Calculated properties

Crystal & Symmetry & System & Method & Remark & Relaxation volume (charge +1, Fermi level at the valence band top) [Å³] & Relaxation volume (charge +1, Fermi level at the conduction band bottom) [Å³] & Slope of the formation energy with tensile biaxial strain in the (001) plane (charge +1, Fermi level at the valence band top) [meV/%] & Slope of the formation energy with tensile strain under uniaxial stress along [100] (charge +1, Fermi level at the valence band top) [meV/%] \\
\hline
wurtzite zinc oxide & P63mc & O-site Se (Se_O), global-minimum configuration found for each charge state & DD-r²SCAN & not checked against measurements & 17.0 & 19.5 & -237 & -65 \\